Within r²SCAN, Ti5O8 (F-43m) is found to have a D_calc of 4.06 g/cm^3, an energy relative to competing phases of 122 meV atom⁻¹, a cohesive energy (E_coh) of 6.63 eV atom⁻¹ and an electronic DOS g(E_F) of 0.46 per eV per atom.

In2WO4 (P-3m1) was studied in r²SCAN, where its enthalpy of formation equals -1.65 eV atom⁻¹.

Within an optimally tuned hybrid (PBE-based, with a spin-orbit correction), Nb4O5I10 (C2) is found to have a computed lowest direct band gap minus fundamental band gap from the optimally tuned hybrid of 0.01 eV.

Within PBE, CoFeAlO4 (Imma) is found to have a net spin moment of 0.00 μB/atom. Experiment gives CoFeAlO4 (spinel, Fd-3m) a saturation moment per atom of 0.133 μB (0 K).